Calculated properties

Crystal	Symmetry	Method	Energy above hull (E_hull) [meV/atom]	Cohesive energy (E_coh) [eV atom⁻¹]	Calculated density [g/cm³]
AgBSe2	Cm	r2SCAN+rVV10	122	3.77	4.91